DFT results

HSE06 on r2SCAN geometries run on amorphous InGaZnO4 (cooled at 3 K/ps), O atom (bonded to 1 Ga and 3 Zn; 3.72 Å from the defect) at interstitial H (charge +1; as a hydroxyl; nearest metals Zn at 2.4 Å, In at 2.6 Å, In at 2.7 Å, In at 2.8 Å and In at 2.8 Å) (remark: such values missed their lab check; a learned potential made the glass) finished: quadrupole coupling C_Q of ¹⁷O = 3.36 MHz